[DFT-PBEsol] copper sulphate (Cmcm): net magnetic moment μ = 0.17 μ_B/atom
[WC] Na3Li3Cl4Br2 (C2/m) (remark: doubtful: it includes the strain energy of another functional's geometry): mixing energy relative to Li3Cl2Br and Na3Cl2Br in the Immm structure = 19.32 meV atom⁻¹
[SCAN] Sb4Se3Te3 (P-1), neutral Se on the Te site (Se_Te) (6-fold site), relative to the pure elements, supercell of 30 atoms (remark: doubtful: it includes the strain energy of another functional's geometry): formation enthalpy = -0.30 eV
[DFT-PBEsol] (11-20) Si5CGe4 surface (R3m), 3.8 Å thick film: theoretical band-gap energy = 0.57 eV
[DFT-r2SCAN] (111) FeCo3 surface (Pm-3m), 4.0 Å thick film: DOS near EF (about ±0.2 eV) = 0.959 states/eV per atom, degree of spin polarisation around EF = -67.08 %, maximum site-projected spin moment = 3.127 Bohr magnetons
[PBE+D3(BJ)] SbBiSeTe2 (R3m), atomically thin sheet, 3 ML: average distance from each atom to its closest neighbor = 3.014 Å, vertical height h between the lowest and highest atoms = 26.89 Å, average spacing between adjacent layers = 9.874 Å
[DFT-PBE] hafnium zirconate (Cmmm), neutral O vacancy defect (Vac_O) (next to 2 Hf and 1 Zr), cell size N_atoms = 24: theoretical maximum bandgap in the neighbourhood of the Fermi energy = 2.481 eV, theoretical HOMO-LUMO energy gap ΔEHL = 0.785 eV
[PET-OMAD-S+D3(BJ) (machine-learned potential)] hexagonal cadmium(II) telluride, neutral Te vacancy defect (Vac_Te), Te-rich limit, 36-atom supercell: formation enthalpy = 2.42 eV
[DFT-PBEsol] (010) chromium tetraboride surface (Pnnm), 5.4 Å thick film: DOS near EF (about ±0.2 eV) = 0.341 states/eV per atom
[DFT-PBEsol] M'-type yttrium orthotantalate, neutral O vacancy defect (Vac_O) (4-fold site), cell size N_atoms = 24 (remark: doubtful: the result may have an error that comes from the set-up or the analysis): mean radial shift ⟨Δr⟩ of the defect's first neighbours (negative if inward) = -0.034 Å
[DFT-PBE] InGaNAs (R3m): DOS near EF (about ±0.4 eV) = 0.277 states/eV per atom
[DFT-r2SCAN] CsCl-type SrCd, Ba-for-Sr substitution (Ba_Sr), 1-in-16 replacement: energy of substitution = 0.03 eV
[PBEsol+D3] NaLiAl2Se4 (C2221), (100) surface, 9.1 Å film (remark: doubtful: it includes the strain energy of another functional's geometry): surface energy per unit area = 1.13 J/m^2
[MACE-MPA-0 (machine-learned potential)] (001) pyrite platinum diphosphide surface, 5.7 Å thick film: surface energy per unit area = 1.16 J/m^2
[DFT-PBE] B3 magnesia, neutral interstitial O (O_i), O-rich limit, 32-atom supercell: formation enthalpy = 1.43 eV
[rev-vdW-DF2] B1 zirconium mononitride (remark: doubtful: it includes the strain energy of another functional's geometry): formation energy from the elements = -1.94 eV per atom [experimental value: formation enthalpy = -365.3 kJ/mol, or -1.8928 eV/atom (298.15 K)]
[DFT-PBE] Ga2AlAs3 (Cm), neutral As vacancy defect (Vac_As) (next to 1 Al and 3 Ga), relative to the pure elements, supercell of 30 atoms (remark: doubtful): formation enthalpy = 3.33 eV
[SevenNet-0 (machine-learned potential)] Co4NiSi10 (P-1), Au-for-Co substitution (Au_Co) (site 2 of 2), 1-in-8 replacement: energy of substitution = 1.88 eV
[SevenNet-l3i5 (machine-learned potential)] PtCdPb (P4/nmm): lowest zone-centre optic mode frequency (negative when imaginary) = 54.51 cm^-1
[DFT-r2SCAN] (11-20) InBPAs surface (P3m1), 7.4 Å thick film: EA = 4.08 eV
[DFT-r2SCAN] Na4HgP2 (R-3m), neutral Na vacancy (10-fold site), 28-atom cell, from the pure elements: formation enthalpy = 1.99 eV
[MACE-MPA-0 (machine-learned potential)] Hf3Zr3Al2N2 (Amm2), neutral Al on the Hf site (Al_Hf) (14-fold site), relative to the pure elements, supercell of 30 atoms: formation enthalpy = 1.75 eV
[PET-OMat-S (machine-learned potential)] GeC3 (P-4m2): cell volume per atom = 8.7 A^3/atom
[MACE-MPA-0 (machine-learned potential)] P2O5 (Fdd2), neutral O vacancy (site 2 of 3), 42-atom cell, P-rich: formation enthalpy = 1.87 eV